Simulation summary

1. CrMoO6, sheet: PET-MAD-S 1.6 (machine-learned potential) (remark: without LO-TO splitting) highest-frequency Γ mode without LO–TO splitting 1085 cm⁻¹
2. Pt2Mo-type Ni2V, ε_[100] = +1%, uniaxial: PET-OMAD-S (machine-learned potential) (remark: without LO-TO splitting) highest-frequency Γ mode without LO–TO splitting 277 cm⁻¹
3. ZnCdTe2 (space group R3m, No. 160), biaxially strained by -1.2% in the (0001) plane: bond-order (force field) (remark: without LO-TO splitting) highest-frequency Γ mode without LO–TO splitting 229 cm⁻¹
4. LuScO2Br2 (space group P4mm), -3.6% biaxial strain in the (001) plane, other dimensions held: SevenNet-l3i5+D3(BJ) (machine-learned potential) (remark: without LO-TO splitting) highest-frequency Γ mode without LO–TO splitting 608 cm⁻¹